Computed values

Formula; Symmetry; Functional; Remark; ΔHf [eV per atom]
LiRuGa2; Fm-3m; HSE06; doubtful: it includes the strain energy of another functional's geometry; -0.40
SnNI; P4/nmm; HSE06+D3(BJ); -; 0.18
Ga4Si; I4/m; MACE-MPA-0 (machine-learned potential); doubtful: it relaxed to a cell whose proportions differ from the given one's by over 8%; 0.14
NiPd5GeSi2; Amm2; SOGGA11; -; -0.59
VCr2; I4/mmm; revTPSS; -; -0.07
ordered Zr0.2Ti0.8C; I4/m; r2SCAN; -; -0.99
Mg6CdO7; I4/mmm; LDA; doubtful: it includes the strain energy of another functional's geometry; -2.84
In2Al2PSb3; P3m1; SCAN; doubtful: it includes the strain energy of another functional's geometry; -0.20